Task: estimate the r2SCAN result for Ag5Ga3Te8 (P-4).
Answer: atomic volume 30.8 A^3/atom

Q: What does r²SCAN+U+rVV10 give for Ag<sub>2</sub>CuO<sub>4</sub> (#88)?
A: The atomic volume is 11.5 A^3/atom.

Task: estimate the r2SCAN result for CaIr<sub>2</sub>Si<sub>2</sub> (#62).
Answer: atomic volume 18.2 A^3/atom

Q: What does HSE06 give for BiSbF<sub>7</sub> (#1)?
A: The atomic volume is 19.4 A^3/atom.

Task: estimate the r2SCAN result for Ti3NbC4 (Cmmm).
Answer: atomic volume 10.4 A^3/atom

Q: What does r²SCAN+rVV10 give for LaCuTe<sub>2</sub> (#62)?
A: The atomic volume is 31.2 A^3/atom.

Q: What does r2SCAN give for κ-Zr<sub>9</sub>Mo<sub>4</sub>O<sub>3</sub>?
A: The atomic volume is 17.2 A^3/atom.

Task: estimate the PBEsol result for Ti2Al3 (C2/m).
Answer: atomic volume 15.7 A^3/atom